Simulation summary

According to optB88-vdW//rev-vdW-DF2, CH2OH on rhodium(111) with a Me-amd precoverage of 2.5 per nm² (1.57 nm² cell, Me-amd: N,N'-dimethylacetamidinate) (remark: the same calculation in rev-vdW-DF2 missed its lab check on clean surfaces) has a formation energy referenced to gas-phase CH4, H2O and H2 of 0.85 eV.
According to r2SCAN+rVV10, Y/V co-doped orthorhombic Pbcn HfO2 with 6.25% Y and 6.25% V on the cation sites (stress-free, one quasi-random Hf28Y2V2O64 cell) has an average Bader charge per Y atom of 2.26 e, an average Bader charge per Hf atom of 2.73 e, an average Bader charge per V atom of 2.38 e and an average Bader charge per O atom of -1.34 e.
According to RPBE//rev-vdW-DF2, Si3H8 adsorbed on Si-terminated TaSi2(10-12) precovered with 7.9 CH3 per nm² (1.53 nm² cell) (remark: the same calculation in rev-vdW-DF2 missed its lab check on clean surfaces; the surface itself rearranges; the layer rearranges into a lower form than its reference; an adsorbed state may be short-lived; it may split as it lands; the layer has a lower arrangement that the search missed) has a binding energy to the surface (negative if bound) of 0.26 eV.
At the GGA-PBEsol level, the band of the O-H stretch of OH bonded to Al (one mode per cell) on AlN(0001), with OH on three in four of the top Al atoms and H2O on the rest (1.0 nm² cell) (remark: the slab has an unscreened polarization field) shows a mean bond length ⟨r⟩ of the stretching bonds of 0.973 Å.
At the B3LYP-D4/C-PCM level, the first transition state of Ti-O bond breaking in the aqueous etching of TiO2 by HCl (modeled with the Ti(OH)2F-OTi(OH)3 cluster) (3 further explicit waters, etchant at 1 mol/L, its parts already together, a path on which the metal first binds the new group; at this point: Ti-Cl forms) shows a magnitude of the imaginary vibrational frequency of 52 cm⁻¹.
According to r²SCAN, interstitial O atom in the vicinity of the a-HfO2/a-In3GaZn2O8 interface (4.3 Å into the amorphous In3GaZn2O8 from interface 2, bonded to 1 In + 2 O at charge +2, bonded to 3 In + 1 Zn at charge -2, Fermi level at the VBM of amorphous In3GaZn2O8, against O2 molecules) (remark: one site in one model; includes a wider rearrangement of the stack; not converged with the cell's size; not checked against measurements) has a ΔH_f (q = -1) of 1.58 eV and a ΔH_f (q = -2) of 1.83 eV.
According to PBEsol ΔSCF on r2SCAN+rVV10 geometries, an F atom (bonded to Ga) of intact adsorbed GaF3 on adsorbate-free Cu(111) (coverage 1.14 per nm²) (remark: not checked against measurements) has a BE(F 1s) + Φ(adsorbate-free surface) − BE(F 1s, F bonded to Ga in GaF3 gas) of -4.71 eV.
According to LAK on r2SCAN geometries, an H atom (neighbours In at 1.87 Å (which has 5 O), In at 2.01 Å (5 O); nearest O at 2.58 and 2.68 Å) at an O vacancy holding one H (charge -1; as H on metal; the missing O was bonded to 3 In; nearest metals In at 1.9 Å, In at 2.0 Å, In at 2.4 Å, In at 3.0 Å and Ga at 3.5 Å) in amorphous In-Ga-Zn oxide (In:Ga:Zn = 3:2:1) (remark: such values missed their lab check, which had only other elements; a learned potential made the glass; metals trap two of the electrons, and in HSE06 such forms are almost never as stable as charge +1) has a ²H quadrupole coupling constant C_Q of 0.037 MHz and a η_Q of 0.82.
At the HSE06 on r2SCAN geometries level, an In atom (neighbours O at 2.06, 2.08, 2.09, 2.16 and 2.19 Å; nearest metal In at 3.13 Å; 2.45 Å from the defect) at an O vacancy (charge +2; the missing O was bonded to 3 In; nearest metals In at 2.4 Å, In at 2.6 Å, In at 2.8 Å, In at 2.8 Å and Ga at 2.9 Å) in amorphous ternary oxide containing indium and gallium in a mole ratio of 3 to 1 (remark: such values missed their lab check, which had only other elements; a learned potential made the glass) shows a C_Q (e²qQ/h) of ¹¹⁵In of 237 MHz and a η_Q of 0.62.
According to PBEsol ΔSCF on r2SCAN+rVV10 geometries, a surface Co atom (bonded to 7 Si, and to Cl of the adsorbate; 0.4 Å below the adsorbate-free surface's top heavy atom) beside intact adsorbed MoOCl4 on clean CoSi2(111) with the surface stacking sequence Si/Co/Si (coverage 0.91 per nm²) (remark: its lab check passed, but had no case like this; partly dissociated, with a bond stretched by over 18%; at best metastable, as a reacted form is lower) has a XPS chemical shift of Co 2p3/2 from the substrate component of -0.25 eV.
At the LAK on r2SCAN geometries level, a Zn atom (neighbours O at 1.83, 1.93 and 1.95 Å; nearest metal Zn at 2.93 Å; 2.17 Å from the defect) at an O vacancy (charge +2; the missing O was bonded to 2 Ga and 1 Zn; nearest metals Zn at 2.2 Å, Ga at 2.9 Å, Ga at 3.4 Å, Ga at 3.4 Å and Zn at 3.4 Å) in amorphous ternary oxide containing gallium and zinc in a mole ratio of 2 to 1 (remark: such values missed their lab check; a learned potential made the glass; includes a lasting rearrangement of the glass) shows a nuclear quadrupole coupling constant C_Q of ⁶⁷Zn of 54.0 MHz and a η_Q of 0.30.
According to HISS + one-dimensional multiphonon theory with HSE06 coupling, a vacancy of O next to interstitial H in α-quartz SiO2 in P3221 (net spin 1 μB at charge 0 and 0 μB at charge -1, in a metastable form at charge 0) (remark: one charge is never the lowest (negative U); one vibration describes it poorly; near or past the s-wave limit, so it only shows fast capture; such values missed their lab check badly, and real capture can be far faster) has an electron capture cross-section σ_n at room temperature via direct multiphonon emission, defect charge q = 0 before capture of 4.2e-13 cm².
According to HSE, substitutional Al on the Sn site next to substitutional Zn on the Sn site in rutile SnO2 (in its lowest form at each charge) (remark: not checked against measurements) has a V_rel (q = -2, E_F = VBM) of -4.5 Å^3 and a charge-state -2 relaxation volume, Fermi level pinned to the conduction band edge of -22.1 Å^3.
At the PBE0-D3(BJ)/SMD//B3LYP-D4 with no outer waters level, the aqueous conversion of [La(C6H5O7)(OH)(H2O)5]⁻ (square antiprismatic, singlet, ligand bound by 2 carboxyl O, protonated at alcohol O) to [La(C6H5O7)(OH)(H2O)4]⁻ (dodecahedral, singlet, ligand bound by 1 alcohol OH and 2 carboxyl O, protonated at coordinated alcohol O) (balanced by liquid water; ligand, in any protonation state: citrate) (remark: not checked against measurements) shows a standard ΔG at 25 °C of -12.2 kJ/mol.
At the RPBE//rev-vdW-DF2 level, the elementary step Al(CH3)2F* + * → Al(CH3)2* + F* on Ni2Al3(10-11) with Al termination (remark: this method puts whole depositions too far uphill) shows a ΔE_rxn (species adsorbed separately) of 0.17 eV.
At the r2SCAN+rVV10 level, a short-circuited W(110)/wurtzite Al0.67Sc0.33N(0001)/W(110) capacitor (8 cation planes thick, ordered alloy with zigzag chains of the rarer cation, bcc W strained to fit the film, abrupt single-domain model, with 1/3 N added for each outermost cation at its top interface) (remark: not checked against measurements; such voltages were far off in lab checks, mostly with the wrong sign) shows a V_built-in (top-electrode minus bottom-electrode electron barrier, zero electric displacement) of 0.19 V.